[DFT-PBE] VSi3C4(11-20) slab in P3m1, 7.8 Å thick film: electron affinity = 4.45 eV
[DFT-PBE] AlIn2As2Sb(100) slab in Imm2, 6.5 Å thick film: electron affinity = 4.54 eV
[DFT-PBE] PtK2F6(10-10) slab in P-3m1, 10.2 Å thick film: electron affinity = 3.31 eV
[DFT-r2SCAN] Al3GaIn2P3As3(010) slab in Cm, 12.1 Å thick film: electron affinity = 3.99 eV
[r²SCAN+rVV10] MoTe4Br in P-1, ultrathin sheet, 2 monolayers: electron affinity = 4.01 eV
[DFT-HSE06] GaInAsSb in P3m1, (11-20) surface, 8.6 Å film: electron affinity = 3.57 eV
[DFT (LDA)] BiSbSTe2 in R3m, sheet, 1 layer (remark: doubtful): electron affinity = 5.04 eV
[optB86b-vdW] wurtzite InN in P63mc, (11-20) surface, 9.0 Å film: electron affinity = 5.19 eV; vs measured: InN (P63mc): electron affinity = 5.8 eV
[PBE+D3(BJ)] ZnMgO2, (11-20)-oriented slab, thickness ≈ 8 Å, indexed as {110} in the underlying cubic cell, Hg substituted for the outermost Zn: electron affinity = 3.22 eV
[DFT-PBE] Ga3Al2Sb5 in R3m, (11-20) surface, 8.8 Å film: electron affinity = 3.95 eV
[DFT-PBEsol] HfSnS4 in Imma, (110) surface, 10.4 Å film: electron affinity = 5.25 eV
[DFT-r2SCAN] Ge2SSe in P21/m, ultrathin sheet, 2 monolayers: electron affinity = 3.44 eV
[optB88-vdW] ZnCd2Te3(010) slab in Imm2, 13.5 Å thick film: electron affinity = 3.83 eV
[DFT-r2SCAN] Cd3SeS2(110) slab in Cmc21, 6.3 Å thick film: electron affinity = 3.91 eV
[HSE06@PBE] GeSiO4 in I41md, (110) surface, 6.5 Å film: electron affinity = 5.14 eV
[DFT-PBE] NaCl-type BaTe(110) slab, 9.8 Å thick film: electron affinity = 1.58 eV; vs measured: BaTe (cubic, Fm-3m): electron affinity = 1.43 eV (298 K)
[DFT (LDA)] Si3H, sheet, with F for the outermost H: electron affinity = 5.90 eV
[DFT (LDA)] Hf2SSe3 in Pm, ultrathin sheet, 1 monolayer: electron affinity = 5.30 eV
[DFT-PBEsol] Ge in Ia-3, (110) surface, 7.4 Å film, hydrogen-capped: electron affinity = 3.86 eV
[DFT-PBEsol] WMo3Se8, ultrathin sheet: electron affinity = 3.76 eV
[DFT (LDA)] InAs, (110)-oriented slab, ca. 9 Å thick, outermost arsenic exchanged for antimony: electron affinity = 4.25 eV
[DFT-PBEsol] SnGeS4, ultrathin sheet: electron affinity = 5.54 eV
[DFT (LDA)] GeSc2SeTe3(100) slab in Imm2, 5.8 Å thick film: electron affinity = 4.39 eV
[PBE+U] orthorhombic V2O5(010) slab in Pmmn, 17.5 Å thick film: electron affinity = 5.06 eV; vs measured: V2O5 (Pmmn): electron affinity = 6.46 eV